Task: estimate the DFT-PBEsol result for rhombohedral Co4P4SeS3 (R3).
Answer: isotropic aggregate VP 7.849 km/s, transverse acoustic velocity vT in polycrystalline form 4.840 km/s and Debye temperature ΘD from the average sound velocity 675.3 K

Q: What does MACE-MPA-0 (machine-learned potential) give for Ba2RuInO6 (Fm-3m) (remark: not the ground state)?
A: The isotropic aggregate VP is 5.741 km/s, the transverse acoustic velocity vT in polycrystalline form is 3.198 km/s and the Debye temperature ΘD from the average sound velocity is 435.8 K.

Task: estimate the DFT-r2SCAN result for triclinic SnZrI4Cl2 (P-1).
Answer: isotropic aggregate VP 2.384 km/s, transverse acoustic velocity vT in polycrystalline form 1.374 km/s and Debye temperature ΘD from the average sound velocity 135.4 K

Task: estimate the DFT-r2SCAN result for monoclinic Cs2KIn2I5 (C2/m).
Answer: isotropic aggregate VP 2.080 km/s, transverse acoustic velocity vT in polycrystalline form 1.084 km/s and Debye temperature ΘD from the average sound velocity 98.55 K

Q: What does DFT-PBEsol give for triclinic Cu2Al2Te2SeS (P1)?
A: The isotropic aggregate VP is 4.638 km/s, the transverse acoustic velocity vT in polycrystalline form is 2.410 km/s and the Debye temperature ΘD from the average sound velocity is 282.6 K.

Task: estimate the PET-OMAD-S (machine-learned potential) result for monoclinic In2Ga2NAs3 (Cm).
Answer: isotropic aggregate VP 4.501 km/s, transverse acoustic velocity vT in polycrystalline form 2.460 km/s and Debye temperature ΘD from the average sound velocity 292.4 K

Task: estimate the PET-OMat-S (machine-learned potential) result for cubic K2NaAs (F-43m).
Answer: isotropic aggregate VP 2.995 km/s, transverse acoustic velocity vT in polycrystalline form 1.292 km/s and Debye temperature ΘD from the average sound velocity 139.8 K

Task: estimate the DFT-HSE06 result for cubic TiTaMnPt (F-43m) (remark: doubtful: the cell is unstable against strain in DFT).
Answer: isotropic aggregate VP 4.852 km/s, transverse acoustic velocity vT in polycrystalline form 2.181 km/s and Debye temperature ΘD from the average sound velocity 296.9 K